Computed values

SevenNet-l3i5 (machine-learned potential) gives SnCuLuS3 [P21/m, No. 11] a VRH shear modulus G of 17.37 GPa, a Young's modulus E in the Hill approximation of 45.69 GPa, a ν (Hill average) of 0.315, a longitudinal sound velocity vl (polycrystalline) of 3.297 km s⁻¹, a transverse acoustic velocity vT in polycrystalline form of 1.712 km s⁻¹ and a Debye temperature from elastic wave velocities of 206.2 K.

r2SCAN+D3(BJ) gives GaSeF [C2/m, No. 12] a mean atomic volume of 19.3 Å3/atom.

DFT-LDA predicts that Al4PAs2Sb [P-42m, No. 111] has a hole conductivity effective mass (directional harmonic mean) of 0.246 m_e, a VRH shear modulus G of 39.08 GPa, a Young's modulus E in the Hill approximation of 99.51 GPa, a single-crystal elastic constant C11 of 108.6 GPa and a single-crystal elastic constant C12 of 55.16 GPa.

HSE06 hybrid DFT gives HgP2 [Pna21, No. 33] (-0.75% uniaxial strain along [001]) a theoretical band gap of 1.93 eV.

DFT (PBEsol) predicts that Ga3AlS6 [P1, No. 1] has a heat of formation of -0.79 eV/atom.

r2SCAN meta-GGA predicts that Au4Al2Sn3BiSb2 [I-42m] has a near-Fermi-level density of states (DOS, window half-width ≈ 0.4 eV) of 0.375 states/eV per atom.

DFT (PBEsol) predicts that BiCdSrF [P4/nmm, No. 129] (-2% uniaxial strain along [110]) has a theoretical direct gap Eg,dir of 0.370 eV.

r2SCAN meta-GGA predicts that Ni2AuTa [I4/mmm, No. 139] (on the lattice of TaRhNi2) has a theoretical band gap of 0.00 eV.

HSEsol gives Ba2TlTaO6 [Fm-3m] a theoretical band gap of 4.23 eV.

DD-r2SCANH predicts that AgMgRbTe2 [I-4m2, No. 119] (-1% uniaxial strain along [001]) has a theoretical band gap of 2.98 eV.

DFT (PBEsol) predicts that ZnLiSeCl [R3m, No. 160] has a n∞ (orientational average) of 2.142 and a birefringence (ne − no) of -0.319.

r2SCAN meta-GGA gives zirconium monotelluride [P-6m2, No. 187] (-1.5% uniaxial strain along [11-20]) a lowest optical phonon frequency at Γ (imaginary shown as negative) of 198.3 cm⁻¹.

r2SCAN meta-GGA gives BaIrRhP2 [I-4m2] a mean atomic volume of 19.9 Å3/atom.

PET-OMat-S (machine-learned potential) gives Cs2Ag2ThS4 [C2/m] a lowest optical phonon frequency at Γ (imaginary shown as negative) of 36.96 cm⁻¹.

DFT (PBEsol) gives B2 ruthenium monosilicide (-3.6% uniaxial strain along [111], other dimensions held) a lowest optical phonon frequency at Γ (imaginary shown as negative) of 241.1 cm⁻¹.

DFT-LDA predicts that BiAuO4 [I-4, No. 82] has a mean atomic volume of 14.9 Å3/atom.

r2SCAN+rVV10 predicts that Bi4Te4SeS [P2/m] (remark: without LO-TO splitting) has a top zone-centre optical mode of 184 cm⁻¹.

DFT (PBEsol) gives Ni5V [P-62m, No. 189] a near-Fermi-level density of states (DOS, window half-width ≈ 0.2 eV) of 1.062 states/eV per atom, a VRH shear modulus G of 90.70 GPa, a Young's modulus E in the Hill approximation of 241.7 GPa, a single-crystal elastic constant C11 of 372.5 GPa, a single-crystal elastic constant C12 of 195.3 GPa and a single-crystal elastic constant C13 of 148.3 GPa.

r2SCAN-L predicts that InSc8 [I4/mmm, No. 139] has a mean atomic volume of 24.0 Å3/atom.

PET-OMat-S (machine-learned potential) predicts that Pd7Ti [Fm-3m, No. 225] has a longitudinal sound velocity vl (polycrystalline) of 4.709 km s⁻¹, a transverse acoustic velocity vT in polycrystalline form of 2.271 km s⁻¹ and a Debye temperature from elastic wave velocities of 306.6 K.

r2SCAN meta-GGA predicts that lithium aluminum iodide [I-4, No. 82] (-1% biaxial strain in the (100) plane) has a lowest optical phonon frequency at Γ (imaginary shown as negative) of 30.86 cm⁻¹.

DFT (PBEsol) predicts that SnK2SeTe [P21/m, No. 11] has a mean atomic volume of 38.2 Å3/atom.

HSE06 hybrid DFT predicts that Sr2SH2 [P-3m1] has a mean atomic volume of 21.1 Å3/atom.

DFT (PBEsol) gives cadmium gallium sulfide [P-42m, No. 111] a K0 of 48 GPa.